Simulation summary

With r2SCAN, we obtain for a Li-for-Ga substitution complexed with a Si-for-Ga substitution in hexagonal GaN (charge -1, Cs symmetry, local vibrational mode: the highest of 5 found about its light atoms, mainly a stretch of N-Si) (remark: further local modes may be missing) a modal KE fraction (N neighbour, 1.72 Å from defect Si) of 0.71, a proportion of the vibrational mode's kinetic energy localised on the silicon of the defect of 0.23 and an inclination to the c axis of the motion of the silicon atom in the defect of 7 degrees.
Calculations on a C atom (bonded to 3 H and Al) of intact adsorbed AlMe on hydroxylated alpha-phase Al2O3 (0001) with 15.3 × 10¹⁴ bridging OH groups per cm² (coverage 0.73 per nm²) with r2SCAN+rVV10 (remark: at best metastable, as a reacted form is lower; a bond of the surface opens) yield a smallest bonded C–H distance of 1.09 Å, a longest C–H bond of 1.10 Å, a C–Al bond length of 2.03 Å and a perpendicular height above the outermost heavy atom of the adsorbate-free substrate of 2.7 Å.
Calculations on an Al-for-Si substitution in α-quartz SiO2 [No. 154] (net spin 2 μB at charge +1 and 1 μB at charge 0) with HISS (remark: from an extrapolated curve; such values missed their lab check) yield an E(q = +1, Req of q = 0) − E(q = +1, Req of q = +1) of 1.31 eV and a Huang–Rhys factor on the q = +1 potential energy surface, starting from the q = 0 structure of 26.
With r2SCAN, we obtain for t-phase HfO2 (space group P42/nmc) with 12.5 cation% Ti (clamped to the polar phase's (111) plane at 0% biaxial strain, in its own lowest orientation, one quasi-random Hf28Ti4O64 cell) (remark: not checked against measurements; the tetragonal cell is distorted, and is tetragonal only on average) a direction-averaged optical permittivity of 4.85.
Calculations on In-doped Si3Ge (P-4m2, 1.5×10²¹ cm⁻³, 4.17% of Si sites substituted) (ordered alloy, periodic array of neutral dopants, site beside 2 Si and 2 Ge, at the undoped r2SCAN lattice, site symmetry mm2, no spin-orbit coupling) with HSE06 on r2SCAN geometries (remark: this method missed its lab check; another form is close in energy, and other methods may prefer it) yield a calculated shift in bandgap energy from the undoped to the doped crystal (host-like band edges) of -0.232 eV.
With LAK on r2SCAN geometries, we obtain for an O atom (bonded to 1 Ga and 2 Zn; to 2 Ga and 2 Zn without the defect; 3.16 Å from the defect) at an O vacancy (charge +2; the missing O was bonded to 1 In, 1 Ga and 1 Zn; nearest metals Zn at 2.1 Å, In at 2.5 Å, Ga at 3.0 Å, Ga at 3.1 Å and Ga at 3.5 Å) in a-InGaZnO4 cooled at a rate of 270 × 10¹² K/s (remark: such values missed their lab check; a learned potential made the glass) a nuclear quadrupole coupling constant C_Q of ¹⁷O of 4.59 MHz.
Calculations on the cleavage of the In–As bond by HF in water for the InCl2(H2O)-AsH2 cluster model of InAs (3 further explicit waters, etchant at 1 mol/L, a path on which the metal first binds the new group) with PBE0-D3(BJ)/SMD//B3LYP-D4 (remark: this method missed its lab check; the change with temperature is unreliable; the metal has fewer neighbors than in many solids, so may react far more easily than its film; the metal may hold too few waters; ωB97M-V's barriers on metals are below measured ones) yield a log10 of the Eyring rate constant per bond (s⁻¹) at 80 °C and 1 M etchant of 2.6.
Calculations on a free-standing rutile (P42/mnm) SnO2(101) slab with 5 cation layers (bare) with one-shot HSE06 on r2SCAN+rVV10 orbitals and geometries (remark: not checked against measurements) yield a surface energy γ (mean of both faces) of 1.64 J m-2 and an energy above the bulk P42/mnm rutile phase of 557.1 meV per cation.
With scalar-relativistic LDA, we obtain for an isolated pair of neutral Cs and Au atoms (lowest electronic state found, relative to the separate atoms) (remark: not checked against measurements) an interaction energy at a separation of 0.4 Å of 9085.0 eV, an interaction energy at a separation of 0.45 Å of 6356.6 eV, an interaction energy at a separation of 0.5 Å of 4603.7 eV, an interaction energy at a separation of 0.6 Å of 2568.3 eV, an interaction energy at a separation of 0.7 Å of 1484.3 eV and an interaction energy at a separation of 0.8 Å of 897.0 eV.
With r2SCAN + spin-orbit coupling + Boltzmann transport with a constant mean free path, we obtain for Cu7Cd4As [No. 58] (r2SCAN structure, axes c < a < b) (remark: the same calculation in r2SCAN missed its lab check) an apparent charge-carrier density from the modulus of the mean Hall constant at 295 K of 13.0 ×10²² cm⁻³ and a 295 K Hall mobility per nm of MFP of 0.277 cm²/(V s).
With rev-vdW-DF2//r2SCAN+rVV10, we obtain for the reaction La(CH3)2* + F* → La vacancy + LaF(CH3)2(g) at a top La atom (originally bonded to 9 F) on LaF3 (0001) (1.33 nm² cell) (remark: not checked against measurements) a desorption energy of the volatile etch product of 5.02 eV.
With LDA, we obtain for anatase TiO2 with 1 La for Ti and 1 Ta for Ti in 16 formula units (lowest arrangement found, stress-free, space group C2, the ideal anatase cell's axes a ≤ b) (remark: not checked against measurements) a unit cell parameter a of 3.761 Å, a lattice parameter b of 3.761 Å, a c lattice parameter of 9.961 Å, a formula unit volume Vfu of 35.22 Å^3 and a maximum deviation of the cell angles from 90° of 0.2 degrees.